| Crystal | Symmetry | Method | Result |
|---|---|---|---|
| CuGa | Pnma | DFT-r2SCAN | NN Cu–Ga separation 2.50 Å |
| monoclinic BeTlCsF4 | P21/m, no. 11 | DFT-r2SCAN | NN Be–F separation 1.55 Å; NN Tl–F separation 2.65 Å; NN Cs–F separation 3.06 Å |
| monoclinic IrK2Cs2O6 | C2/m, no. 12 | DFT-r2SCAN | NN Ir–O separation 1.87 Å; NN K–O separation 2.67 Å; NN Cs–O separation 2.87 Å |
| Ca5Rh19P12 | P-62m | DFT-r2SCAN | NN Rh–P separation 2.27 Å; NN Ca–P separation 2.95 Å |
| rhombohedral IrNa2KBr6 | R3, no. 146 | r²SCAN+rVV10 | NN Ir–Br separation 2.49 Å; NN Na–Br separation 2.86 Å; NN K–Br separation 3.11 Å |
| tetragonal BiScCa | I4/mmm, no. 139 | r²SCAN+rVV10 | NN Sc–Bi separation 3.14 Å; NN Ca–Bi separation 3.27 Å |
| tetragonal In6HfSc | P4/mmm, no. 123 | DFT-r2SCAN | NN Hf–In separation 3.16 Å; nearest-neighbour spacing d(In–In) 3.16 Å; NN Sc–In separation 3.17 Å |
| cubic Rh5CuS8 | F-43m, no. 216 | DFT-r2SCAN | NN Cu–S separation 2.28 Å; NN Rh–S separation 2.29 Å |
| Li3ErY2Te6 | C2/m | r²SCAN+rVV10 | NN Li–Te separation 3.02 Å; NN Er–Te separation 3.05 Å; NN Y–Te separation 3.07 Å |
| tetragonal Pd4LaCaSi4 | P4/mmm, no. 123 | DFT-r2SCAN | nearest-neighbour spacing d(Si–Si) 2.40 Å; NN Pd–Si separation 2.45 Å; NN Ca–Pd separation 3.22 Å; NN La–Si separation 3.24 Å |
| monoclinic La2SrBa3Te6 | C2/m, no. 12 | r²SCAN+rVV10 | NN La–Te separation 3.27 Å; NN Sr–Te separation 3.31 Å; NN Ba–Te separation 3.44 Å |
| tetragonal BaO10 | P4/mcc, no. 124 | r²SCAN+rVV10 | nearest-neighbour spacing d(O–O) 1.20 Å; NN Ba–O separation 2.75 Å |
| orthorhombic InNi2As | Pbcm, no. 57 | DFT-r2SCAN | NN Ni–As separation 2.34 Å; NN Ni–In separation 2.63 Å |
| monoclinic SnTiGaCl6 | C2, no. 5 | r²SCAN+U+rVV10 | NN Ti–Cl separation 2.37 Å; NN Sn–Cl separation 2.67 Å; NN Ga–Cl separation 2.81 Å |
| orthorhombic SnAgNa2Br5 | Cmc21, no. 36 | r²SCAN+rVV10 | NN Ag–Br separation 2.62 Å; NN Sn–Br separation 2.77 Å; NN Na–Br separation 2.98 Å |
| tetragonal Zn2AuPt | I4/mmm, no. 139 | DFT-r2SCAN | NN Au–Zn separation 2.73 Å; NN Pt–Zn separation 2.73 Å |
| tetragonal GaPt4V5 | P4/mmm, no. 123 | DFT-r2SCAN | NN V–Pt separation 2.70 Å; nearest-neighbour spacing d(Ga–Ga) 2.71 Å; nearest-neighbour spacing d(Pt–Pt) 2.71 Å; nearest-neighbour spacing d(V–V) 2.71 Å |
| Ca4Te3S | P2/c | r²SCAN+rVV10 | NN Ca–S separation 2.94 Å; NN Ca–Te separation 3.06 Å |
| monoclinic C12H8N2O4S2 | C2/c, no. 15 | r²SCAN+rVV10 | NN C–H separation 1.08 Å; NN O–N separation 1.23 Å; nearest-neighbour spacing d(C–C) 1.38 Å; NN C–S separation 1.77 Å |
| tetragonal Ni4NbAs2 | P42/mnm, no. 136 | DFT-r2SCAN | NN Ni–As separation 2.29 Å; NN Nb–As separation 2.78 Å |
| monoclinic C6H14N4O2 | C2/c, no. 15 | r²SCAN+rVV10 | NN H–N separation 1.01 Å; NN C–H separation 1.09 Å; NN C–O separation 1.26 Å |
| monoclinic Ca3P14 | P21/c, no. 14 | DFT-r2SCAN | nearest-neighbour spacing d(P–P) 2.15 Å; NN Ca–P separation 2.91 Å |
| orthorhombic OsBr2Cl2 | Cmmm, no. 65 | r²SCAN+rVV10 | NN Os–Cl separation 2.27 Å; NN Os–Br separation 2.52 Å |
| tetragonal Ga4Cu9Sr | I4/mcm, no. 140 | DFT-r2SCAN | nearest-neighbour spacing d(Cu–Cu) 2.48 Å; NN Cu–Ga separation 2.48 Å; NN Sr–Ga separation 3.39 Å |